hexagonal lanthanum oxide, H–N complex (Hᵢ–N_O), charge +1, spin 1/2, on the O site with 6 La at a mean 2.73 Å, about C1 symmetry, nucleus: La with 6 O at 2.32 to 2.76 Å and 1 N at 2.80 Å, 2.8 Å from the atom with the most spin / DD-PBE0 on HSE06 geometries (remark: this charge is never the stable one) / net spin on the atom (in its Voronoi cell) -0.005 electrons
an O vacancy with added H near the interface of HfO2 on Si(001), 1.1 Å into the amorphous HfO2 from interface 1, the upper (001) face of Si against HfO2 / r2SCAN meta-GGA (remark: one site in one model; shallow levels aren't counted) / stable charge across the gap of Si 1 e
wet-chemical Ge-Si bond oxidation in SiGe (Ge(OH)₃-SiH₃ cluster) by aqueous H₂O₂ containing HF, +3 explicit H2O, [preassociated etchant] = 1 M, stepwise oxidation / ωB97M-V/SMD//B3LYP-D4 (remark: this method missed its lab check) / electronic energy of the fourth transition state relative to the separated reactants (Ge-O forms, O-O breaks and 2 H transfers) 0.9 kJ/mol / electronic energy of the product complex relative to the separated reactants -492.1 kJ/mol
amorphous In-Ga oxide (In:Ga = 2:1), O atom (bonded to 2 In and 1 Ga at 1.86 to 2.13 Å), defect-free, quenched sample 4 / r2SCAN meta-GGA (remark: such values missed their lab check; a learned potential made the glass) / quadrupole coupling C_Q of ¹⁷O 5.30 MHz / field-gradient asymmetry η 0.85